Task: estimate the ωB97M-V/C-PCM//B3LYP-D4 result for the aqueous cleavage of the Si-O bond of SiF3-OPO(OH)2 (a cluster model of phosphosilicate glass) by F⁻ (3 further explicit waters, etchant at 1 mol/L, associative path) (remark: this method missed its lab check).
Answer: Gibbs energy of the fourth transition state relative to the separated reactants (Si-O breaks and 2 H transfers, 25 °C) -61.5 kJ/mol and ΔG(separated reactants → product complex) at 25 °C -85.9 kJ/mol

Q: What does RPBE//rev-vdW-DF2 give for H$_2$O_ads on molybdenum (110) (remark: the same calculation in rev-vdW-DF2 missed its lab check on binding energies)?
A: The adsorption free energy in the harmonic approximation at 200 °C and 10 Pa is 0.78 eV, the adsorption free energy in the harmonic approximation at 300 °C and 10 Pa is 0.98 eV and the adsorption free energy in the harmonic approximation at 400 °C and 10 Pa is 1.19 eV.

Q: What does HSE06 give for P on C's site next to a vacancy of C in 4H-SiC [P63mc] (4H polytype, charge +2, spin 1/2, on the quasi-cubic site of C and the quasi-cubic site of C, about C1 symmetry, nucleus: C with 4 Si at 1.87 to 1.90 Å, 4.96 Å from the atom with the most spin, mean of 2 alike)?
A: The isotropic HFCC for ¹³C is 23.4 MHz, the b(¹³C) (where A∥ = a + 2b) is 3.35 MHz, the spin density integrated over the atom's Voronoi cell is 0.033 electrons, the net s-electron spin within the atom's projector augmented-wave sphere is 0.004 electrons and the spin-up minus spin-down p occupation in the atom's PAW sphere is 0.017 electrons.

Task: estimate the r2SCAN result for an O atom (bonded to 3 Ga; 2.94 Å from the defect) at an O vacancy holding one H (charge +1; as H on metal; the missing O was bonded to 2 In and 1 Ga; nearest metals Ga at 1.9 Å, In at 2.2 Å, In at 2.4 Å, Ga at 3.0 Å and Ga at 3.4 Å) in amorphous In-Ga-O with In:Ga = 1:2 (remark: not checked against measurements; a learned potential made the glass; without the cell's charged background, about 0.2 eV higher per unit of positive charge; with the core hole its sign may differ).
Answer: initial-state O 1s binding energy relative to the average for oxygen in the defect-free film 0.32 eV and initial-state O 1s core-level binding energy shift relative to the same atom in the defect-free structure 0.15 eV

Q: What does r2SCAN+rVV10 give for a surface O atom (bonded to H and In, and to Mg of the adsorbate; 0.1 Å above the adsorbate-free surface's top heavy atom) beside the adsorbed product of the step O-Mg(C5H5)* + H2O → O-Mg(OH)* + CpH (earlier: MgCp2 binds at O-H and loses Cp as CpH) on amorphous InGaZnO$_4$ bearing 6.9 OH groups per square nanometer (coverage 0.86 per nm²) (remark: one small patch, and a learned potential made the glass; the surface is metastable, as it has a lower form; the product may have lower forms)?
A: The r(O-H) is 0.96 Å, the r(O-In) is 2.22 Å and the r(O_surf–Mg_ads) is 2.00 Å.

Task: estimate the RPBE on rescaled rev-vdW-DF2 geometries result for Ti_Al in RhAl(110) (Al/Rh-terminated, site depth 4.3 Å) (remark: the same calculation in rev-vdW-DF2 missed its lab check on pure metals).
Answer: energy to replace one aluminum atom with titanium using the elemental solids as reservoirs 0.37 eV

Task: estimate the ωB97M-V//ωB97X-D3(BJ) result for the gas-phase dissociative electron attachment e⁻ + BuPO3H2 → CH2CH2P(O)(OH)2 + C2H5⁻ (parent molecule: butylphosphonic acid) (remark: not checked against measurements).
Answer: thermochemical threshold E$_{th}$(0 K) 3.99 eV

Task: estimate the scalar-relativistic r2SCAN result for a pair of neutral Kr and Sr atoms in vacuum (lowest electronic state found, spin-unrestricted).
Answer: expectation value of the total spin-squared operator S² at r = 3.5 Å 0.00, expectation value of the total spin-squared operator S² at r = 3.75 Å 0.00 and expectation value of the total spin-squared operator S² at r = 4 Å 0.00

Task: estimate the ωB97M-V//ωB97X-D3(BJ) result for the gas-phase DEA channel BCl$_3$(py) + e⁻ → BCl$_3$⁻ + py (py: pyridine) (remark: not checked against measurements).
Answer: thermochemical threshold E$_{th}$(0 K) 0.72 eV

Q: What does r2SCAN give for an O atom (of a hydroxyl; neighbours Ga at 1.89 Å (which has 4 O), In at 2.22 Å (6 O); H at 0.966 Å; 0.97 Å from the defect) at interstitial H (charge +1; as a hydroxyl; nearest metals Ga at 2.5 Å, In at 2.7 Å, In at 3.0 Å, In at 3.3 Å and Zn at 3.5 Å) in amorphous In-Ga-Zn-O (In:Ga:Zn = 2:1:1) (remark: such values missed their lab check; a learned potential made the glass; the sign means little, as η is near 1)?
A: The ¹⁷O quadrupolar coupling constant C_Q is -6.26 MHz and the electric-field-gradient (EFG) asymmetry η is 0.98.

Task: estimate the PBEsol ΔSCF on r2SCAN+rVV10 geometries result for a B atom (bonded to 3 F, and to O of the surface) of intact adsorbed BF3 on surface-hydroxylated (0001) α-Al$_2$O$_3$ (areal density of bridging OH = 15.3 nm⁻²) (coverage 0.73 per nm²) (remark: its lab check passed, but had no case like this).
Answer: B 1s core-level binding energy (CLBE, from the surface's pre-adsorption vacuum level, aligned to one measured peak) 198.68 eV

Task: estimate the r2SCAN-D4//ωB97X-D3(BJ) result for the gas-phase dissociative ionization e⁻ + AlH(NEtMe2) → AlH⁺ + NEtMe2 + 2 e⁻ (remark: not checked against measurements).
Answer: thermochemical threshold E$_{th}$(0 K) 8.81 eV